Computed values

Fm-3m ThSe (100) deposited on Fd-3m ZrW₂ (100) by r²SCAN+rVV10 => work of separation 2.63 J/m², shortest distance across 2.48 Å, contact potential -1.50 eV
P6₃/mmc InSe (0001) deposited on Pnma Sr₂Si (100) by r²SCAN+rVV10 => work of separation 0.58 J/m², shortest distance across 3.10 Å, interface dipole 1.93 eV
R-3m KLaO₂ (0001) deposited on P2₁/c La₂SiO₅ (10-1) by r²SCAN+rVV10 => work of separation 0.21 J/m², shortest distance across 2.67 Å, interface dipole -0.46 eV
Ag (111) coating on ReB₂ (11−20) by r²SCAN+rVV10 => work of separation 2.77 J/m², work of adhesion (at most twice the metal's surface energy) 2.48 J/m², contact angle 0 degrees, spacing 2.11 Å
Pm-3m NbIr3(110) on F-43m NdPdBi(110) by r²SCAN+rVV10 (remark: this method failed a lab check: work of separation) => work of separation 3.30 J/m²
R-3m Bi₂Se₃ (0001) deposited on Pca2₁ HfO₂ (100) by r²SCAN+rVV10 => work of separation 0.36 J/m², shortest distance across 3.02 Å, interface dipole -0.62 eV
I4/m Nb₂₁S₈ (110) deposited on Fm-3m Pd (111) by r²SCAN+rVV10 => work of separation 4.68 J/m², shortest distance across 2.38 Å, contact potential -1.77 eV
Os(0001) on ZrO2(210) (polar orthorhombic hafnia structure) by r²SCAN+rVV10 (remark: this method failed a lab check: a work of adhesion's change between two substrates) => work of separation 1.53 J/m², work of adhesion (at most twice the metal's surface energy) 1.53 J/m², contact angle 125 degrees
Fm-3m BaTe (100) deposited on P-3m1 Pd₃P₂S₈ (0001) by r²SCAN+rVV10 => work of separation 0.13 J/m², shortest distance across 3.37 Å, interface dipole -0.38 eV
R-3m Sb (0001) deposited on R-3c Ti₂O₃ (0001) by r²SCAN+rVV10 => work of separation 1.29 J/m², shortest distance across 2.77 Å, contact potential 0.95 eV
P42/mnm SnO2(100) on Pmc21 ScAlN2(010) [wurtzite (10-10)] by r²SCAN+rVV10 => work of separation 3.08 J/m², shortest distance across 2.16 Å, interface dipole 3.20 eV
Pmmm KAuO2(011) on F-43m TbNiSb(110) by r²SCAN+rVV10 => work of separation 1.72 J/m², shortest distance across 2.08 Å, interface dipole 0.33 eV
Ru(0001) on ZrO2(101) (tetragonal zirconia structure) by r²SCAN+rVV10 (remark: this method failed a lab check: a work of adhesion's change between two substrates) => work of separation 1.72 J/m², work of adhesion (at most twice the metal's surface energy) 1.72 J/m², contact angle 118 degrees
P4/mmm FePt(001) on R-3m YOF(0001) by r²SCAN+rVV10 (remark: this method failed a lab check: work of separation) => work of separation 0.64 J/m²
R-3m MgAl₂Se₄ (0001) deposited on P4₂/mnm MnF₂ (100) by r²SCAN+rVV10 => work of separation 0.25 J/m², shortest distance across 3.01 Å, interface dipole -0.38 eV
P6₃/mmc NiSb (0001) deposited on P6₃/mmc YSF (0001) by r²SCAN+rVV10 (remark: this method failed a lab check: work of separation) => work of separation 1.02 J/m²
P-6m2 NbN (10-10) deposited on P-1 In₄Sn₃O₁₂ (001) by r²SCAN+rVV10 (remark: this method failed a lab check: work of separation) => work of separation 1.11 J/m²
P6₃/mmc CrSb (10-11) deposited on Pm-3m RbMnF₃ (100) by r²SCAN+rVV10 (remark: this method failed a lab check: work of separation) => work of separation 0.95 J/m²
Pm-3m CuAu3(100) on I4/mmm Cs2HgO2(001) by r²SCAN+rVV10 (remark: this method failed a lab check: work of separation) => work of separation 0.41 J/m²
Cmcm Zr₃AlN (001) deposited on P4/mmm PdHg (101) by r²SCAN+rVV10 => work of separation 2.90 J/m², shortest distance across 2.44 Å, contact potential -0.74 eV
P4/mbm Hf3Ge2(100) on Pbca HfO2(010) by r²SCAN+rVV10 (remark: this method failed a lab check: work of separation) => work of separation 2.69 J/m²
I4/mmm Na2HgO2(001) on I-42d CuBSe2(103) by r²SCAN+rVV10 => work of separation 0.47 J/m², shortest distance across 1.91 Å, interface dipole -1.76 eV
P4/mmm TiAl(101) on Pc Ag2ZnSiS4(010) by r²SCAN+rVV10 (remark: this method failed a lab check: work of separation) => work of separation 1.50 J/m²
Pm-3m FeCo (110) deposited on Fm-3m NbN (100) by r²SCAN+rVV10 => work of separation 2.70 J/m², shortest distance across 2.22 Å, contact potential 1.81 eV